Calculated properties

## ordered Al0.5In0.5N (P-4m2, tetragonal), +3% uniaxial strain along [100]
r2SCAN+D3(BJ) results
static εr: 10.2

## KNaLi2Be4P4 (C2/m)
r2SCAN meta-GGA results
static εr: 12.9

## YWN3 (R3c, rhombohedral)
r2SCAN meta-GGA results
static εr: 64.7

## BeZn2SeTeS (Cm, monoclinic)
r2SCAN meta-GGA results
static εr: 9.5

## Ba4SbICl4 (Cm, monoclinic), +1.5% uniaxial strain along [010]
DFT (PBEsol) results
static εr: 10.0

## Zn3CdSSe2Te (Cm)
DFT (PBEsol) results
remark: doubtful
static εr: 10.9

## Mg3Te2S (Cc, monoclinic), at 1 GPa
DFT (PBEsol) results
static εr: 7.8

## H2MgO2 (Cm, monoclinic)
r2SCAN meta-GGA results
static εr: 6.2
experiment: H2MgO2 (brucite, P-3m1): static permittivity 8.9

## NaMgRhH6 (F-43m, cubic)
AM05 results
static εr: 14.8

## SnGe2SiTe8 (P-4)
r2SCAN meta-GGA results
remark: doubtful
static εr: 11.7

## AgGaGeSe4 (I-4, tetragonal)
r2SCAN meta-GGA results
static εr: 10.2

## YAgSeS (P3m1, trigonal), 1 + 1 superlattice
DFT (PBEsol) results
static εr: 15.1